First-principles data

- bixbyite In$_2$O$_3$ [Ia$\bar{3}$], carbon dopant on an oxygen site complexed with a gallium dopant on an indium site (CO–GaIn), charge +4, C1 symmetry, further mode above the host's phonon bands: the 2nd highest of 5 calculated, largest on an O with 1 Ga and 3 In as neighbours: r²SCAN (remark: the defect has a further local mode, which wasn't calculated) harmonic vibrational frequency 680 cm^-1
- hydroxylated (101) face of α-cristobalite SiO$_2$ with 4.9 OH nm⁻² present as single silanols, band of the antisymmetric Si-O stretch of O bonded to two Si (one mode per cell) at the reacting site before the step O-SiMe3* + [AlMe2(OiPr)]2 → O-Al2Me3(OiPr)2* + SiMe4 (earlier: SiMe3(NMe2) binds at O-H and loses NMe2 as HNMe2), 1.6 nm² cell: GGA-PBEsol (remark: such values missed their lab check in r2SCAN+rVV10) harmonic frequency 1056 cm^-1
- wurtzite GaN [P63mc], Na on Ga's site, charge 0, Cs but nearly C3v symmetry, local vibrational mode: the highest of 4, mainly a stretch of N-Na, in a phonon gap: RPBE at r2SCAN's lattice (remark: its lab check passed, but had no case like this) harmonic vibrational frequency 496 cm^-1
- hydroxylated m-HfO$_2$($\bar{1}$11) (2.3 terminal OH and 2.3 μ-OH per nm²), band of the O-H stretch of hydrogen-bonded OH bonded to two Hf (the higher in wavenumber of 2 such; one mode per cell) at the reacting site after the step O-H* + MoF6 → O-MoF5* + HF, 1.3 nm² cell: rev-vdW-DF2 (remark: such values missed their lab check in r2SCAN+rVV10; other bonds also changed, which the equation doesn't show; the product may have lower forms) harmonic frequency 3584 cm^-1
- clean adatom-bearing Si(111)-2×2, band of the rock of AsH2 bonded to Si (one mode per cell) at the reacting site after the step AsH3(g) → AsH2* + H* (at an adatom and the nearest rest atom (bare Si and bare Si)), 1.5 nm² cell: GGA-PBEsol (remark: the product may have lower forms) harmonic frequency 568 cm^-1
- amorphous InGaZnO4 with 6.9 OH per nm², band of the torsion of OH bonded to Ga (one mode per cell) at the reacting site before the step O-H* + SiMe3(NMe2) → O-SiMe3* + HNMe2, 1.2 nm² cell: GGA-PBEsol (remark: such values missed their lab check in r2SCAN+rVV10; one small patch, and a learned potential made the glass) harmonic frequency 578 cm^-1
- β-Si$_3$N$_4$(0001) surface terminated with 6.0 NH$_2$ and 6.0 NH per nm², band of the umbrella of CH3 bonded to N (2 modes per cell) at the reacting site before the step N-Hf(NH2)(NEtMe)2* + NH3 → N-Hf(NH2)2(NEtMe)* + HNEtMe (earlier: Hf(NEtMe)4 binds at N-H and loses NEtMe as HNEtMe, then NH3 replaces the grafted group's NEtMe with NH2, releasing HNEtMe), 1.5 nm² cell: r2SCAN+rVV10 (remark: such values missed their lab check in r2SCAN+rVV10) ω$_{harm}$ (intensity-weighted mean) 1433 cm^-1
- pristine Ir(111) slab, band of the skeletal bend at N bonded to two C and two Ir (mixed with the rock of CH3 bonded to N; the highest in wavenumber of 3 such; one mode per cell) at the reacting site before the step NMe2* + H* → HNMe2 (earlier: HNMe2 dissociates at a bond to H), 1.0 nm² cell: r2SCAN+rVV10 (remark: such values missed their lab check in r2SCAN+rVV10) harmonic frequency 527 cm^-1, harmonic band position after H → D exchange 449 cm^-1
- Ge(111) with a full monolayer of H in on-top sites, gain peak (mostly the antisymmetric deformation of CH3 bonded to N; the lower in wavenumber of 2 such) in the infrared difference spectrum (after less before, reacting groups only, field normal to the surface, 20 cm-1 line width) of the step Ge-H* + Hf(NMe2)4 → Ge-Hf(NMe2)3* + HNMe2, 1.2 nm² cell: r2SCAN+rVV10 (remark: the product may have lower forms) harmonic frequency 1466 cm^-1
- cassiterite (SnO$_2$), nitrogen dopant on an oxygen site complexed with a zinc dopant on a tin site (NO–ZnSn), charge +3, C1 symmetry, local vibrational mode: the highest of 3: HSE06 at r2SCAN's lattice (remark: its lab check passed, but had no case like this) harmonic vibrational frequency 1371 cm^-1
- (010) facet of beta-phase Ga$_2$O$_3$ hydroxylated to 5.8 terminal and 5.8 bridging OH sites per nm², band of the Ga-O stretch of OH bonded to Ga (mixed with the antisymmetric Ga-O stretch of OH bonded to two Ga; the 3rd highest in wavenumber of 3 such; 2 modes per cell), 1.4 nm² cell: GGA-PBEsol (remark: such values missed their lab check in r2SCAN+rVV10) ω$_{harm}$ (intensity-weighted mean) 458 cm^-1
- hydroxylated α-Al2O3(0001), with 15.3 bridging OH per nm², band of the antisymmetric Si-C stretch of CH3 bonded to Si (one mode per cell) at the reacting site after the step O-H* + O-SiMe2(NMe2)* → (O)2SiMe2* + HNMe2 (earlier: SiMe2(NMe2)2 binds at O-H and loses NMe2 as HNMe2), 1.4 nm² cell: GGA-PBEsol (remark: such values missed their lab check in r2SCAN+rVV10; the product may have lower forms) harmonic frequency 665 cm^-1